First-principles data

Crystal	System	Theory	Remark	κ$_L$ (300 K, defect IFC perturbation only) [W m-1 K-1]
β-SiC	silicon-site nickel (Ni$_{Si}$), defect charge -1, spin moment 3 μ$_B$, concentration 1·10²⁰ cm⁻³, neglecting scattering by free electrons and holes	HSE06 (partly with r2SCAN force constants) + T-matrix and Boltzmann transport	the same calculation in r2SCAN missed its lab check on dopants that give free carriers; the defect's scattering is probably a little low; leaves out scattering by the defect's spin or reorientation; may not be converged in the phonon mesh; from a small supercell, whose images affect the defect strongly	378